Q: What does HSE06 hybrid DFT give for Ca on the Sn site ($\mathrm{Ca_{Sn}}$) in dicalcium stannate in Pbam, no. 55?
A: The ZPL position for electron capture by a center of charge -1 is 2.93 eV, the structural relaxation energy after a defect of charge -1 captures an electron is 0.85 eV, the avg. phonon energy (e⁻ capture at q = -1) is 55 meV, the lower bound to the Huang-Rhys S factor for electron capture at a centre in charge state -1 is 15.5, the classical barrier for electron capture by multiphonon emission at a center of charge -1 is 1.26 eV and the emission peak energy for radiative electron capture in charge state -1 is 2.08 eV.

Task: estimate the r2SCAN with HSE06 band edges result for an Er substitutional on Hf ($\mathrm{Er_{Hf}}$) in polar orthorhombic hafnium(IV) oxide in Pca2$_1$, no. 29.
Answer: ZPL position for electron capture by a center of charge 0 5.28 eV, structural relaxation energy after a defect of charge 0 captures an electron 1.09 eV, avg. phonon energy (e⁻ capture at q = 0) 51 meV, lower bound to the Huang-Rhys S factor for electron capture at a centre in charge state 0 21.3, classical barrier for electron capture by multiphonon emission at a center of charge 0 4.03 eV and emission peak energy for radiative electron capture in charge state 0 4.19 eV